At the HSE06 hybrid DFT level, monoclinic Mg$_{2}$Ge$_{2}$AsP$_{3}$ (C2) shows a computed E$_{g}$ (direct) of 2.03 eV.
According to HSE06 hybrid DFT, monoclinic KTcO$_{4}$ (P2$_{1}$/c) has a computed E$_{g}$ (direct) of 4.99 eV.
At the HSE06 hybrid DFT level, thortveitite-type In$_{2}$Ge$_{2}$O$_{7}$ (C2/m) shows a computed E$_{g}$ (direct) of 3.86 eV and a computed band gap in the presence of spin-orbit coupling of 3.86 eV. When it is measured, the band gap is 4.43 eV.
At the HSE06 hybrid DFT level, orthorhombic BaSrAl$_{4}$O$_{8}$ (Imm2) shows a computed E$_{g}$ (direct) of 6.44 eV.